Computed values

Task: estimate the HSE06 hybrid DFT result for Hg3CdS4 (Pmn2_1).
Answer: calculated smallest valence-to-conduction band separation at the same k-point 0.89 eV, calculated fundamental gap including spin–orbit effects 0.87 eV and calculated spin-orbit-corrected direct band-gap energy 0.87 eV

Q: What does r2SCAN meta-GGA give for the 119Sn Mössbauer resonance in YAgSnSe3 (Cmcm)?
A: The Sn isomer shift relative to CaSnO3 or SnO2 is 3.95 mm/s, the QS(Sn) is -0.56 mm/s, the principal component of the electric field gradient at the tin site is 6.67 ×10²¹ V/m² and the electric field gradient asymmetry η at the tin nucleus is 0.36.

Task: estimate the r2SCAN meta-GGA result for Mn3Ru (Immm).
Answer: ⟨V_Bader⟩(Mn) 12.2 Å^3 and ⟨V_Bader⟩(Ru) 18.7 Å^3

Q: What does r2SCAN meta-GGA give for Ni5Zn3 (Cmmm)?
A: The shear modulus is 68.3 GPa, the Young modulus is 182 GPa, the Poisson's ratio ν is 0.33, the theoretical density is 9.01 g/cc, the bulk modulus under hydrostatic loading is 180 GPa and the universal anisotropy index (5G_V/GR + KV/KR − 6) is 3.0.

Q: What does r2SCAN meta-GGA give for La4NiAg3 (Pmm2)?
A: The plasma energy ħω_p is 2.96 eV, the r.m.s. Fermi speed is 3.25 ×10⁵ m/s, the ρ·λ is 19.9 ×10⁻¹⁶ Ω m², the lowest Drude plasma frequency is 2.44 eV, the maximum Drude plasma frequency is 3.27 eV and the resistivity × MFP along the best axis is 16.0 ×10⁻¹⁶ Ω m².

Q: What does r2SCAN+rVV10 give for RbNpH2Br8 (P-1)?
A: The closest H–Br contact distance is 1.44 angstrom, the closest Np–Br contact distance is 2.66 angstrom and the closest Rb–Br contact distance is 3.38 angstrom.

Task: estimate the r2SCAN+rVV10 result for HfTe2 (P6_3mc).
Answer: ΔEf -0.97 eV per atom

Task: estimate the r2SCAN meta-GGA result for Ta6NiRh (Pm-3).
Answer: absorption cross section per unit volume of a small sphere in water from 400 to 700 nm 9.1 μm²/μm³ and absorption cross section per unit volume of a small sphere in water from 700 to 1350 nm 2.8 μm²/μm³

Q: What does r2SCAN+rVV10 give for Ge4SiSe6 (Cc)?
A: The energy separation between the two highest valence bands is 0.21 eV.

Task: estimate the r2SCAN+rVV10 result for BaAu2SiSeS3 (P1).
Answer: C24 -3.7 GPa, C25 0.0 GPa, C26 0.4 GPa, C34 -3.5 GPa, C35 -0.6 GPa and C36 -1.1 GPa

Task: estimate the r2SCAN meta-GGA result for EuNiGe3 (I4mm).
Answer: ΔEf -0.53 eV per atom

Q: What does r2SCAN meta-GGA give for Hf4FeZn3 (P4/mmm)?
A: The d(log moment)/d(log volume) is 2.35 and the bulk modulus under hydrostatic loading is 127 GPa.

Q: What does r2SCAN meta-GGA give for PtCuAu (I4mm)?
A: The absorptive part ε2 of the interband dielectric function averaged from 800 to 2500 nm is 23.

Q: What does r2SCAN meta-GGA give for CaZn2Al6 (P4/mmm)?
A: The interband ε2 at 3 eV is 15 and the interband ε2 at 5 eV is 2.1.

Q: What does r2SCAN meta-GGA give for La6Mg23S (Fm-3m)?
A: The calculated band-gap energy is 0.00 eV.

Task: estimate the r2SCAN meta-GGA result for KZr2F8 (C2/m).
Answer: C44 34.1 GPa, C55 45.4 GPa, C66 30.4 GPa, C15 -7.2 GPa, C25 -18.8 GPa and C35 -28.3 GPa

Q: What does r2SCAN meta-GGA give for Mg8Ag2Ga (Immm)?
A: The absorption cross section per unit volume of a small sphere in water from 400 to 700 nm is 8.4 μm²/μm³ and the absorption cross section per unit volume of a small sphere in water from 700 to 1350 nm is 3.6 μm²/μm³.

Task: estimate the r2SCAN meta-GGA result for RhPdP (F-43m).
Answer: ⟨V_Bader⟩(Rh) 15.7 Å^3, ⟨V_Bader⟩(Pd) 15.4 Å^3 and ⟨V_Bader⟩(P) 12.5 Å^3

Task: estimate the r2SCAN meta-GGA result for NiAgZn2 (P4/mmm).
Answer: CIE L* 78, a* 11, CIE b* 13 and CIE 1976 a,b chroma 17

Task: estimate the r2SCAN meta-GGA result for CaFe2Ni3 (P6/mmm).
Answer: m(Ca) -0.09 μ_B, m(Fe) 3.00 μ_B and m(Ni) 0.75 μ_B

Task: estimate the r2SCAN meta-GGA result for CuAl2-type Ta2Ni (I4/mcm).
Answer: unscreened intraband plasma energy 3.94 eV, minimum unscreened ħω_p over polarizations 3.73 eV, lowest plasmon frequency 9.02 eV, negative of the ratio of the real to the imaginary part of the permittivity at 633 nm 0.08, fraction of incident sunlight absorbed by an opaque specimen 39 % and visible light transmittance of a 10 nm film 19 %

Q: What does r2SCAN meta-GGA give for Na3Rh3SnO8 (R-3m)?
A: The V/N is 11.8 Å³/atom.

Task: estimate the r2SCAN+U result for Cs2KCoF6 (Immm).
Answer: average spin moment per Co atom including induced moments 4 μ_B

Q: What does r2SCAN meta-GGA give for Sr3Al2SnO9 (P-3m1)?
A: The V/N is 11.8 Å³/atom.